Computed values

C-type yttria, defect pair of F on the O site and N on the O site (F_{O}–N_{O}), charge -1, spin 1/2, about C1 symmetry, nucleus: Y with 5 O at 2.22 to 2.35 Å and 1 F at 2.43 Å, 4.02 Å from the atom with the most spin by r2SCAN on HSE06 geometries (remark: this charge is never the stable one) -> net spin on the atom (in its Voronoi cell) 0.130 electrons
rs-GaN with 12.5 cation% Li and 25 cation% Ti, cell and ions relaxed to zero stress, single Ga30Ti12Li6N48 SQS cell by r²SCAN (remark: the same calculation in r2SCAN+rVV10 missed its lab check) -> energy relative to the wurtzite phase 407.3 meV per formula unit